Calculated properties

Formula	Symmetry	System	Functional	DOS near EF (about ±0.4 eV) [states/eV per atom]
Ag1 Au2 Mg2 Sc2 Zn1	P-4m2	neutral gold on the zinc site, 32-site supercell	GGA-PBEsol	0.527
Ge1 P1 Ru2 Sr1	I4mm	-	r²SCAN	0.429